AuPb3 (101) [I-42m], 8.0 Å thick film by HSE12s => electron work function 3.76 eV
Hf3Se6Te2V [Pm], 2D sheet, number of layers: 2 by r2SCAN+D3(BJ) (remark: doubtful: the run may have ended in a false, metastable or unconverged electronic or spin state) => electron work function 5.65 eV
ScSnTe (101) [P4/nmm], 11.1 Å thick film by r2SCAN+SOC => electron work function 4.73 eV
Ag3Sn, (100) film, about 9 Å thick ({11-20} on the underlying hexagonal axes), with Cu for the outermost Ag by N12 => electron work function 3.98 eV